Calculated properties

DFT-r2SCAN predicts that an ilmenite-type NaMnCl3(10-11) slab (5.4 Å slab) has a surface energy per unit area of 0.27 J m⁻².
DFT-HSE06 gives a Hf1 Zn1 Zr4(110) slab (space group P4/mmm, no. 123) (8.9 Å slab) (remark: doubtful: it includes the strain energy of another functional's geometry) a surface energy per unit area of 1.64 J m⁻².
DFT-HSE06 predicts that a Nb6 Pt1 V1(100) slab (space group I4/mmm, no. 139) (11.4 Å slab) (remark: doubtful: it includes the strain energy of another functional's geometry) has a surface energy per unit area of 2.42 J m⁻².
HSEsol gives a Pt4 Rh3 Ru2(100) slab (space group C2/m, no. 12) (16.4 Å slab) (remark: doubtful: it includes the strain energy of another functional's geometry) a surface energy per unit area of 3.28 J m⁻².
LAK gives a Hg1 Pb2 S3(100) slab (space group C2/m, no. 12) (12.0 Å slab) (remark: doubtful: it includes the strain energy of another functional's geometry) a surface energy per unit area of 0.29 J m⁻².
DFT-r2SCAN gives the (100) surface of Ti4Nb2CN5 (space group C2/m) (13.6 Å film) a surface energy per unit area of 2.69 J m⁻².
DFT-PBEsol predicts that a F1 N2 Sr2(010) slab (space group C2/c, no. 15) (4.2 Å slab) has a surface energy per unit area of 0.77 J m⁻².
DFT-HSE06 predicts that an ordered Cd0.5Zn0.5S0.5Se0.5(100) slab (space group Pmn21, no. 31) (8.1 Å slab) has a surface energy per unit area of 0.33 J m⁻².
DFT (LDA) gives the (110) surface of Ti4FePd3 (space group P4/mmm) (6.0 Å film) (remark: doubtful: it includes the strain energy of another functional's geometry) a surface energy per unit area of 2.31 J m⁻².
DFT-PBEsol gives a C1 N1 Y4(110) slab (space group Imma, no. 74) (5.0 Å slab) a surface energy per unit area of 1.00 J m⁻².
DFT-HSE06 predicts that the (110) surface of CrAl (space group Imma) (3.7 Å film) (remark: doubtful: it includes the strain energy of another functional's geometry) has a surface energy per unit area of 2.48 J m⁻².
BEEF-vdW predicts that the (001) surface of Pd5Al2 (space group C2/c) (10.7 Å film) (remark: doubtful: it includes the strain energy of another functional's geometry) has a surface energy per unit area of 1.54 J m⁻².
MACE-MPA-0 (machine-learned potential) gives a Bi1 Cu1 Mn1 Se3(010) slab (space group P21/m, no. 11) (3.9 Å slab) (remark: not the ground state) a surface energy per unit area of 0.16 J m⁻².
optB86b-vdW predicts that a Mo1 Si1 Ta1(001) slab (space group Pnma, no. 62) (8.0 Å slab) (remark: doubtful: it includes the strain energy of another functional's geometry) has a surface energy per unit area of 2.67 J m⁻².
DFT-r2SCAN predicts that a Ca1 Sn1 Sr1(110) slab (space group F-43m, no. 216) (8.2 Å slab) has a surface energy per unit area of 0.64 J m⁻².
DFT-r2SCAN gives the (010) surface of NbW (space group Cmmm) (9.1 Å film) a surface energy per unit area of 2.79 J m⁻².
r²SCAN+D3(BJ) gives an As1 K1(001) slab (space group P212121, no. 19) (5.8 Å slab) a surface energy per unit area of 0.33 J m⁻².
PET-MAD-S 1.6 (machine-learned potential) gives a Sn1 Ti1 Zr1(10-10) slab (space group P-62m, no. 189) (19.3 Å slab) a surface energy per unit area of 1.93 J m⁻².
r²SCAN+SOC predicts that the (010) surface of BaPtZn3 (space group Cmc21) (18.0 Å film) (remark: doubtful: it includes the strain energy of another functional's geometry) has a surface energy per unit area of 0.56 J m⁻².
vdW-DF2 gives an Au1 Sb1 Te1(110) slab (space group C2/c, no. 15) (12.6 Å slab) (remark: doubtful: it includes the strain energy of another functional's geometry) a surface energy per unit area of 0.20 J m⁻².
DFT-HSE06 gives a Mo1 Ni3(10-10) slab (space group P63/mmc, no. 194) (4.3 Å slab) (remark: doubtful: it includes the strain energy of another functional's geometry) a surface energy per unit area of 2.36 J m⁻².
DFT-PBEsol gives a Co4 Ni5(100) slab (space group I4/mmm, no. 139) (7.4 Å slab) a surface energy per unit area of 2.81 J m⁻².
r²SCAN+rVV10 gives a Mo3 Nb2 Ta1(010) slab (space group Cmmm, no. 65) (4.6 Å slab) a surface energy per unit area of 2.97 J m⁻².
r²SCAN+D3(BJ)-ATM predicts that a Be3 O4 Zn1(100) slab (space group I-42m, no. 121) (10.0 Å slab) has a surface energy per unit area of 3.45 J m⁻².